First-principles data

formula & system & method & remark & log10 of the reactive sticking coefficient at 250 °C \\
\hline
clean TiN(100) & reaction Mo(cht)(CO)3 → Mo(cht)(CO)2* + CO* (Mo(cht)(CO)3 = tricarbonyl(cycloheptatriene)molybdenum) at a full inhibitor layer of acetylacetone (enol) (bound by Hacac → C5H7O2* + ½ H2; 3.4 per nm²), at a gas pressure of 10 Pa, in a 1.78 nm² simulation cell & transition-state theory on rev-vdW-DF2//r2SCAN+rVV10 & not checked against measurements; from a constrained structure, not a true saddle; with estimated vibrations & -46.6 \\
methylated a-SiO2 slab modeling SiOCH, bearing 2.8 Si-CH3 groups and 1.4 OH groups per nm² & reaction O-H* + Mn(iPr-amd)2 → O-Mn(iPr-amd)* + HiPr-amd (Mn(iPr-amd)2 = bis(N,N'-diisopropylacetamidinato)manganese), at a gas pressure of 10 Pa, in a 1.45 nm² simulation cell & transition-state theory on optB88-vdW//r2SCAN+rVV10 & r2SCAN+rVV10 missed its lab check on sticking probabilities; an upper limit; no saddle was found; one patch of a glass that a learned potential made; the slab may have a lower form & 0.0 \\
clean (110) surface of tungsten & reaction Hf(NMe2)4 → C8H23HfN4* + H* (by C-H scission; Hf(NMe2)4 = tetrakis(dimethylamido)hafnium) at a full inhibitor layer of pentanenitrile (bound by BuCN → C5H8N* + ½ H2; 2.7 per nm²), less one molecule per cell,, at a gas pressure of 10 Pa, in a 1.48 nm² simulation cell & transition-state theory on rev-vdW-DF2//r2SCAN+rVV10 & not checked against measurements; an unconfirmed saddle; with estimated vibrations & -6.4 \\
amorphous Al2O3 with 7.2×10¹⁴ OH/cm² & reaction O-H* + SiCl4 → O-SiCl3* + HCl, at a gas pressure of 10 Pa, in a 1.11 nm² simulation cell & transition-state theory on ωB97M-V//r2SCAN+rVV10 & r2SCAN+rVV10 missed its lab check on sticking probabilities; a lower path may exist; an adduct forms first, over the path's highest saddle; one patch of a glass that a learned potential made; other bonds change too; the slab has a lower form & -0.4 \\